tetragonal NiRu2Zr3 (space group P4/mmm) was studied in DFT-r2SCAN, where its ρλ product along the least favorable axis equals 30.3 ×10⁻¹⁶ Ω m².
orthorhombic Dy3NiSi2 (space group Pnma) was studied in DFT-r2SCAN, where its ρλ product along the least favorable axis equals 73.9 ×10⁻¹⁶ Ω m² and its current spin polarization equals 7 %.
rhombohedral AuBPt3 (space group R-3m) was studied in DFT-r2SCAN, where its ρλ product along the least favorable axis equals 16.7 ×10⁻¹⁶ Ω m².
Within DFT-r2SCAN, triclinic CdO6Sr2Tc (space group P-1) is found to have a ρλ product along the least favorable axis of 584 ×10⁻¹⁶ Ω m² and a current spin polarization of 100 %.